DFT-PBEsol gives an Au_{Pd}^0 center (next to 2 Au and 10 Pd) in Pd8Au in #139 (27-atom cell, Au-rich) an E_f of -0.15 eV.
DFT-PBEsol predicts that a Va_{Sb}^0 center (site 1 of 2) in ordered AlP0.125As0.625Sb0.25 in #8 (48-atom cell, from the pure elements) has an E_f of 2.45 eV.
DFT-PBEsol gives a Bi_{i}^0 center in BaMgBiH in #156 (32-atom cell, from the pure elements) an E_f of 3.16 eV.
rVV10 gives a Va_{S}^0 center (site 6 of 8) in ZrNb2MoS8 in #156 (36-atom cell, from the pure elements) an E_f of 3.08 eV.
PET-OMat-S (machine-learned potential) gives a Va_{Co}^0 center in Co4InSe8 in #216 (26-atom cell, from the pure elements) an E_f of 2.11 eV.
DFT-PBEsol predicts that a neutral Ca vacancy in CaGeN in P4/nmm (24-atom cell, from the pure elements) has an E_f of 3.93 eV.
DFT-r2SCAN predicts that a Va_{F}^0 center in rhombohedral CsPbF3 (30-atom cell, from the pure elements) has an E_f of 5.21 eV.
SOGGA predicts that a Va_{Sn}^0 center in SnCo3Ge2 in #191 (36-atom cell, from the pure elements) (remark: doubtful: it includes the strain energy of another functional's geometry) has an E_f of 3.98 eV.
DFT-r2SCAN predicts that a neutral Mg vacancy in BaMg2MnSe4 in Cmcm (32-atom cell, from the pure elements) has an E_f of 4.01 eV.
DFT-HSE06 predicts that a neutral Mn-on-Na antisite (site 1 of 3) in Na2MnSiSe4 in P-4 (32-atom cell, from the pure elements) (remark: doubtful: it includes the strain energy of another functional's geometry) has an E_f of 2.18 eV.
DFT-HSE06 predicts that a neutral Pd vacancy in TiPt9Pd2 in P4/mmm (24-atom cell, from the pure elements) (remark: doubtful: it includes the strain energy of another functional's geometry) has an E_f of 0.94 eV.
vdW-DF2 gives a Li_{i}^0 center in ordered InP0.125As0.75Sb0.125 in #42 (32-atom cell, from the pure elements) (remark: doubtful: it includes the strain energy of another functional's geometry) an E_f of -0.07 eV.
optB88-vdW gives a Zn_{Al}^0 center in Ca5Zn2Al in #69 (32-atom cell, from the pure elements) (remark: doubtful: it includes the strain energy of another functional's geometry) an E_f of 0.40 eV.
DFT (LDA) predicts that a Va_{Ru}^0 center (4-fold site) in V2Ru3 in #139 (25-atom cell, V-rich) (remark: doubtful: it includes the strain energy of another functional's geometry) has an E_f of 1.52 eV.
N12 gives a B_{i}^0 center in Sc2HfIr2 in #164 (45-atom cell, from the pure elements) (remark: doubtful: it includes the strain energy of another functional's geometry) an E_f of 0.23 eV.
r2SCAN+rVV10 predicts that a Va_{Ni}^0 center (site 2 of 4) in Ni3Fe in #8 (32-atom cell, Ni-rich) (remark: doubtful: it includes the strain energy of another functional's geometry) has an E_f of 1.80 eV.
DFT-HSE06 gives a Va_{Ni}^0 center (site 1 of 3) in MoNi7 in #187 (24-atom cell, Mo-rich) (remark: doubtful: it includes the strain energy of another functional's geometry) an E_f of 1.30 eV.
DFT-HSE06 predicts that a Sb_{In}^0 center (site 3 of 4) in In3As2Sb in #25 (24-atom cell, from the pure elements) (remark: doubtful: it includes the strain energy of another functional's geometry) has an E_f of 1.88 eV.
DFT (LDA) predicts that a Hf_{In}^0 center (next to 4 Hf, 2 In and 6 Ti) in Hf2Ti4In3 in #12 (27-atom cell, from the pure elements) (remark: doubtful: it includes the strain energy of another functional's geometry) has an E_f of 0.77 eV.
AM05 gives a neutral Mg-on-Zr antisite in MgZrRhIn in F-43m (32-atom cell, from the pure elements) (remark: doubtful: it includes the strain energy of another functional's geometry) an E_f of 1.49 eV.
DFT-r2SCAN gives a Va_{Ti}^0 center (6-fold site) in Ti7Al6 in #166 (52-atom cell, Al-rich) an E_f of 0.62 eV.
DFT-HSE06 predicts that a neutral Mg-on-Au antisite in KMgAuSe2 in P2/c (30-atom cell, from the pure elements) (remark: doubtful: it includes the strain energy of another functional's geometry) has an E_f of -0.07 eV.
DFT (LDA) predicts that an As_{Al}^0 center (site 4 of 7) in Al7P6As in #160 (56-atom cell, from the pure elements) (remark: doubtful: it includes the strain energy of another functional's geometry) has an E_f of 2.63 eV.
r2SCAN+rVV10 gives a neutral Ge vacancy (6-fold site) in Pt2NiGe4 in R-3m (28-atom cell, from the pure elements) an E_f of 1.78 eV.